When the reaction O-H* + Ta(NtBu)(NMe2)3 → O-Ta(NtBu)(NMe2)2* + HNMe2 (Ta(NtBu)(NMe2)3 = (tert-butylimido)tris(dimethylamido)tantalum) at a full inhibitor layer of (dimethylamino)trimethylsilane (bound by SiMe3(NMe2) + H* → SiC3H9* + C2H7N; 2.8 per nm²) on a-SiO2 slab with 4.1 surface OH per nm² (surface cell area 1.45 nm²) is calculated with r²SCAN+rVV10 (remark: not checked against measurements; from a constrained structure, not a true saddle; one patch of a glass that a learned potential made; the slab has a lower form), the ETS relative to the separated reactants is 1.25 eV, the activation barrier relative to the adsorbed state is 1.92 eV and the ΔETS = ETS(with inhibitor) − ETS(without inhibitor), best site on each surface is 2.49 eV.